First-principles data

- SnGeSi$_{4}$ (space group Imm2, #44): PET-OMat-S (machine-learned potential) bulk modulus B$_{0}$ 70 GPa
- Bi$_{2}$ScAlO$_{6}$ (space group R3, #146): PBEsol bulk modulus B$_{0}$ 124 GPa
- Hf2Ti2SSe7 (space group P3m1), +2% biaxial strain in the (0001) plane: vdW-DF2 half-trace of the in-plane stress tensor (compression negative) 2.156 GPa, strain energy E$_{s}$ 7.745 meV/atom
- ScZr2AgCu2Al3 (space group Amm2): HSEsol average volume per atom 17 Å3/atom
- NbB$_{4}$ (space group P6$_{3}$/mmc, #194): TM average DOS within approximately ±0.2 eV of the Fermi level 0.271 states/eV per atom
- ZnSiN$_{2}$ (space group I$\bar{4}$2d, #122), +2.4% biaxial (001) strain at constant perpendicular cell length: DD-RSH-CAM calculated band-gap energy 4.9 eV
- AuZn5 (space group P-62m), -1.5% biaxial strain in the (0001) plane, other dimensions held: HSE06 calculated band-gap energy 0.0 eV
- ScAgHfS$_{4}$ (space group Imma, #74): PET-OMAD-S (machine-learned potential) formation energy -1.4 eV atom⁻¹
- MnCo$_{2}$Sn (space group Fm$\bar{3}$m, #225), -3% biaxial strain parallel to (001): PBEsol lowest zone-centre optic mode frequency (negative when imaginary) 195.0 cm⁻¹
- Na$_{3}$Ca$_{3}$P$_{2}$Sb (space group P$\bar{6}$2m, #189): r²SCAN calculated band-gap energy 1.1 eV
- Al$_{5}$As$_{2}$Sb$_{3}$ (space group I$\bar{4}$m2, #119), +2% biaxial (001) strain at constant perpendicular cell length: HSE06 calculated smallest valence-to-conduction band gap at the same k-point 1.377 eV
- 4H-ZnS: HSE06 calculated band-gap energy 3.3 eV [experiment: band gap = 3.85 eV (4H)]